Simulation summary

[non-SCC DFTB (tight binding)] alpha-cristobalite SiO2: energy relative to the P1 structure = -24.94 meV/atom
[PBEsol+D3(BJ)] rutile SnO2 (remark: doubtful: it includes the strain energy of another functional's geometry): energy relative to the P1 structure = -642.4 meV/atom